When Ca3S2Se (P-3m1) (-3.6% biaxial strain in the (10-10) plane) is calculated with PET-MAD-S 1.6 (machine-learned potential), the elastic strain energy is 23.80 meV atom⁻¹ and the avg. in-plane stress (+ = tension) is -4.590 GPa.
When Be2Zn3Se4Te (R3m) is calculated with HSE06, the mean atomic volume is 21.8 Å^3/atom.